DFT results

## Dy2Al3Ge4 [Cmce, no. 64]
DFT-r2SCAN results
Drude plasma frequency: 3.61 eV
vF,rms: 6.54 ×10⁵ m/s
ρ0 × λ: 28.0 ×10⁻¹⁶ Ω m²
lowest plasma frequency ωp: 1.82 eV
highest plasma frequency ωp in any direction: 5.13 eV
product of bulk resistivity and mean free path (ρ0λ) along the optimal axis: 17.2 ×10⁻¹⁶ Ω m²

## Zn7Ga5 [C2/m, no. 12]
DFT-r2SCAN results
Drude plasma frequency: 7.89 eV
vF,rms: 11.8 ×10⁵ m/s
ρ0 × λ: 10.2 ×10⁻¹⁶ Ω m²
lowest plasma frequency ωp: 6.10 eV
highest plasma frequency ωp in any direction: 8.70 eV
product of bulk resistivity and mean free path (ρ0λ) along the optimal axis: 8.57 ×10⁻¹⁶ Ω m²

## Ho2RhGe2 [C2/m, no. 12]
DFT-r2SCAN results
Drude plasma frequency: 2.87 eV
vF,rms: 4.02 ×10⁵ m/s
ρ0 × λ: 26.3 ×10⁻¹⁶ Ω m²
lowest plasma frequency ωp: 2.28 eV
highest plasma frequency ωp in any direction: 3.51 eV
product of bulk resistivity and mean free path (ρ0λ) along the optimal axis: 20.4 ×10⁻¹⁶ Ω m²

## La2Ru2Zn [C2/c]
DFT-r2SCAN results
Drude plasma frequency: 2.00 eV
vF,rms: 3.02 ×10⁵ m/s
ρ0 × λ: 41.0 ×10⁻¹⁶ Ω m²
lowest plasma frequency ωp: 1.71 eV
highest plasma frequency ωp in any direction: 2.33 eV
product of bulk resistivity and mean free path (ρ0λ) along the optimal axis: 30.2 ×10⁻¹⁶ Ω m²

## IrPd2Zn8 [Immm, no. 71]
DFT-r2SCAN results
Drude plasma frequency: 5.45 eV
vF,rms: 7.36 ×10⁵ m/s
ρ0 × λ: 13.1 ×10⁻¹⁶ Ω m²
lowest plasma frequency ωp: 4.49 eV
highest plasma frequency ωp in any direction: 6.14 eV
product of bulk resistivity and mean free path (ρ0λ) along the optimal axis: 11.1 ×10⁻¹⁶ Ω m²

## Sr2ScPt4Zn3 [P-4m2, no. 115]
DFT-r2SCAN results
Drude plasma frequency: 3.70 eV
vF,rms: 4.53 ×10⁵ m/s
ρ0 × λ: 18.5 ×10⁻¹⁶ Ω m²
lowest plasma frequency ωp: 3.55 eV
highest plasma frequency ωp in any direction: 3.78 eV
product of bulk resistivity and mean free path (ρ0λ) along the optimal axis: 18.2 ×10⁻¹⁶ Ω m²

## Y3Mg3AuAl2 [P-62m, no. 189]
DFT-r2SCAN results
Drude plasma frequency: 3.03 eV
vF,rms: 4.54 ×10⁵ m/s
ρ0 × λ: 26.2 ×10⁻¹⁶ Ω m²
lowest plasma frequency ωp: 1.83 eV
highest plasma frequency ωp in any direction: 4.57 eV
product of bulk resistivity and mean free path (ρ0λ) along the optimal axis: 11.4 ×10⁻¹⁶ Ω m²

## Ca2Ag7In12 [P-6, no. 174]
DFT-r2SCAN results
Drude plasma frequency: 4.01 eV
vF,rms: 6.23 ×10⁵ m/s
ρ0 × λ: 20.6 ×10⁻¹⁶ Ω m²
lowest plasma frequency ωp: 3.41 eV
highest plasma frequency ωp in any direction: 4.99 eV
product of bulk resistivity and mean free path (ρ0λ) along the optimal axis: 14.0 ×10⁻¹⁶ Ω m²

## Ta2Ru6C [Fm-3m, no. 225]
DFT-r2SCAN results
Drude plasma frequency: 5.09 eV
vF,rms: 5.41 ×10⁵ m/s
ρ0 × λ: 11.2 ×10⁻¹⁶ Ω m²

## Ta3Ag [Cmmm, no. 65]
DFT-r2SCAN results
Drude plasma frequency: 5.28 eV
vF,rms: 5.06 ×10⁵ m/s
ρ0 × λ: 9.81 ×10⁻¹⁶ Ω m²
lowest plasma frequency ωp: 4.10 eV
highest plasma frequency ωp in any direction: 5.94 eV
product of bulk resistivity and mean free path (ρ0λ) along the optimal axis: 7.37 ×10⁻¹⁶ Ω m²

## ScHf2Cu4Si4 [Immm, no. 71]
DFT-r2SCAN results
Drude plasma frequency: 3.40 eV
vF,rms: 4.55 ×10⁵ m/s
ρ0 × λ: 20.9 ×10⁻¹⁶ Ω m²
lowest plasma frequency ωp: 2.63 eV
highest plasma frequency ωp in any direction: 4.02 eV
product of bulk resistivity and mean free path (ρ0λ) along the optimal axis: 14.0 ×10⁻¹⁶ Ω m²

## La2Ir4ZnSb3 [P-4m2, no. 115]
DFT-r2SCAN results
Drude plasma frequency: 3.12 eV
vF,rms: 4.33 ×10⁵ m/s
ρ0 × λ: 23.3 ×10⁻¹⁶ Ω m²
lowest plasma frequency ωp: 2.10 eV
highest plasma frequency ωp in any direction: 3.52 eV
product of bulk resistivity and mean free path (ρ0λ) along the optimal axis: 18.4 ×10⁻¹⁶ Ω m²

## BaSrZn2Si2 [P-3m1, no. 164]
DFT-r2SCAN results
Drude plasma frequency: 2.01 eV
vF,rms: 4.31 ×10⁵ m/s
ρ0 × λ: 57.8 ×10⁻¹⁶ Ω m²
lowest plasma frequency ωp: 1.02 eV
highest plasma frequency ωp in any direction: 2.35 eV
product of bulk resistivity and mean free path (ρ0λ) along the optimal axis: 44.1 ×10⁻¹⁶ Ω m²

## Mo3Al4Si2 [C2, no. 5]
DFT-r2SCAN results
Drude plasma frequency: 3.03 eV
vF,rms: 3.24 ×10⁵ m/s
ρ0 × λ: 19.0 ×10⁻¹⁶ Ω m²
lowest plasma frequency ωp: 2.60 eV
highest plasma frequency ωp in any direction: 3.39 eV
product of bulk resistivity and mean free path (ρ0λ) along the optimal axis: 16.1 ×10⁻¹⁶ Ω m²

## MnSnTe2 [R-3m, no. 166]
r²SCAN+rVV10 results
Drude plasma frequency: 0.75 eV
vF,rms: 3.62 ×10⁵ m/s
ρ0 × λ: 341 ×10⁻¹⁶ Ω m²
lowest plasma frequency ωp: 0.73 eV
highest plasma frequency ωp in any direction: 0.79 eV
product of bulk resistivity and mean free path (ρ0λ) along the optimal axis: 292 ×10⁻¹⁶ Ω m²

## La2CoGe [P21/m]
DFT-r2SCAN results
Drude plasma frequency: 1.88 eV
vF,rms: 2.29 ×10⁵ m/s
ρ0 × λ: 36.9 ×10⁻¹⁶ Ω m²
lowest plasma frequency ωp: 1.56 eV
highest plasma frequency ωp in any direction: 2.08 eV
product of bulk resistivity and mean free path (ρ0λ) along the optimal axis: 31.8 ×10⁻¹⁶ Ω m²